First-principles data

orthorhombic BaZn2As2 was studied in a search for surface states (r2SCAN+rVV10) (remark: may differ on a face or cut of like energy), where its calculated in-gap extent of unoccupied surface states below the bulk CBM equals 0.04 eV, its calculated energy by which filled surface states extend into the bandgap equals 0.00 eV and its calculated part of the energy gap E_g taken up by surface states equals 0.04 eV.